Computed values

compound; system; theory; remark; result
amorphous Si₄₀N₄₀O₂₀ (at.%); Au incorporated on the Si site, mean over sites; HSE; "this method failed its lab check in oxides; a learned potential made the glass; the carrier often lies away from the defect"; "transition level ε(0/-1) measured from the VBM 1.27 eV; transition level ε(0/-1) measured down from the CBM 3.41 eV"
amorphous SrTiO3; S on O's site, mean over sites; HSE; "this method failed its lab check; a learned potential made the glass"; "transition level ε(+2/+1) measured from the VBM 2.52 eV; transition level ε(+2/+1) measured down from the CBM 2.29 eV; transition level ε(+1/0) measured from the VBM 1.53 eV; transition level ε(+1/0) measured down from the CBM 3.27 eV; transition level ε(0/-1) measured from the VBM 4.07 eV; transition level ε(0/-1) measured down from the CBM 0.73 eV"
amorphous Ta₂₈.₅₇O₇₁.₄₃ (at.%); B incorporated on the Ta site, mean over sites; r²SCAN; "the same calculation in HSE06 failed its lab check; a learned potential made the glass"; "transition level ε(0/-1) measured from the VBM 1.45 eV; transition level ε(-1/-2) measured from the VBM 0.40 eV; transition level ε(0/-2) measured from the VBM 0.93 eV"
amorphous O0.5714In0.1429Ga0.1429Zn0.1429; Te_In defect, arithmetic mean over sites; HSE; "this method failed its lab check; a learned potential made the glass"; "transition level ε(+3/+2) measured from the VBM 1.84 eV; transition level ε(+3/+2) measured down from the CBM 0.85 eV; transition level ε(+2/+1) measured from the VBM 0.91 eV; transition level ε(+2/+1) measured down from the CBM 1.78 eV; transition level ε(+3/+1) measured from the VBM 1.37 eV; transition level ε(+3/+1) measured down from the CBM 1.32 eV"